Computed values

Within r2SCAN+DMFT at 600 K with a fixed double counting, paramagnetic, Ti3Ta3Mn6Ge5Si (Amm2) (double counting: fixed, bands: r2scan, kelvin: 600) is found to have an energy gap from paramagnetic DMFT of 0.0 eV, a max. long-lived local moment m$_z$ (DMFT, PM phase) of 0.96 μ_B and a largest DMFT instantaneous on-site magnetic moment (z component) of 2.19 μ_B.
Within r2SCAN+rVV10, MgTe (Cmc21) is found to have an enthalpy of formation of -1.0 eV per atom. Experimentally, MgTe (wurtzite (B4), P63mc) has a formation enthalpy of -208 kJ/mol, or -1.08 eV/atom (298 K).
HfZnSi2 (P42/mmc) was studied in r²SCAN, where its enthalpy of formation equals -0.2 eV per atom.
W$_6$Mg$_3$ScSi$_8$ (P1) was studied in r²SCAN, where its crystallographic density D$_x$ equals 8.67 g/cm^3, its energy above the convex hull of competing phases equals 75 meV/atom, its cohesion energy equals 5.48 eV per atom and its DOS at E$_F$ equals 0.34 per eV per atom.
Within r2SCAN+rVV10, SbSe3 (C2) is found to have a theoretical smallest direct band-gap energy E$_g$,dir of 0.15 eV.
Within r²SCAN, double perovskite CuBiCs$_2$Cl$_6$(111) is found to have a γ$_{surf}$ of 0.1 J/m².
SnMg$_2$Ba (Cmcm) was studied in r²SCAN, where its crystallographic density D$_x$ equals 4.19 g/cm^3, its cohesion energy equals 2.61 eV per atom and its DOS at E$_F$ equals 0.04 per eV per atom.
PbGe$_2$O$_6$ (P$\bar{3}$1m) was studied in r²SCAN, where its K$_0$ equals 189 GPa.
CrTaC (P4/mmm) was studied in r²SCAN, where its crystallographic density D$_x$ equals 11.36 g/cm^3, its energy above the convex hull of competing phases equals 50 meV/atom, its cohesion energy equals 6.76 eV per atom and its DOS at E$_F$ equals 0.17 per eV per atom.
WNbZrN$_5$ (C2/m) was studied in r²SCAN, where its enthalpy of formation equals -1.1 eV per atom.
B3C3N2 (P-4m2) was studied in r²SCAN, where its crystallographic density D$_x$ equals 3.33 g/cm^3, its energy above the convex hull of competing phases equals 190 meV/atom, its cohesion energy equals 6.89 eV per atom and its DOS at E$_F$ equals 0.07 per eV per atom.
Within r2SCAN+rVV10, GaInMgSe$_4$ (I$\bar{4}$) is found to have a crystallographic density D$_x$ of 4.72 g/cm^3, an energy above the convex hull of competing phases of 3 meV/atom and a cohesion energy of 3.52 eV per atom.
W$_2$Si$_2$O$_7$ (C2/m) was studied in r2SCAN+U, where its average volume per atom equals 12 Å3/atom.
PdCo (P4/mmm) was studied in r²SCAN, where its crystallographic density D$_x$ equals 10.46 g/cm^3, its energy above the convex hull of competing phases equals 78 meV/atom, its cohesion energy equals 4.35 eV per atom and its DOS at E$_F$ equals 0.71 per eV per atom.
Zr$_2$HfC (C222$_1$) was studied in r²SCAN, where its enthalpy of formation equals -0.4 eV per atom.
Within r2SCAN-L, Pd$_4$Hf$_3$Ge (Im$\bar{3}$m) is found to have a crystallographic density D$_x$ of 12.05 g/cm^3.
FeMoO3 (Pnma) was studied in r2SCAN+U (remark: the magnetic order is undecided), where its maximum magnetic moment on an individual atom equals 3.71 μ_B, its magnetisation μ$_{0M}$ equals 0.38 T and its energy gain of the FM state over the most stable alternative spin configuration equals -225 meV per magnetic atom.
Within BEEF-vdW against the same mixture relaxed again, V3W2B4C3 (P-6m2) (compare: mixture) is found to have a reaction energy for formation from competing phases with the BEEF-vdW functional of 64 meV/atom.
Within r²SCAN, MnHfSi(101) (Pnma) is found to have a WF of 3.8 eV.
CuRuFeMnTi$_2$ (P4mm) was studied in r²SCAN, where its enthalpy of formation equals -0.3 eV per atom.
LuScOsAu (P4/nmm) was studied in r²SCAN, where its K$_0$ equals 139 GPa.
InGaV2O6 (C2/m) was studied in r2SCAN+U, where its net magnetic moment μ equals 0.0 μ_B/atom.
Within r²SCAN, FeCo$_2$Ge (Cmcm) is found to have an average volume per atom of 12 Å3/atom.
Al1 O6 Sc1 Sr1 Ti1 (P21/c, #14) was studied in HSE06, where its theoretical band-gap energy equals 5.9 eV.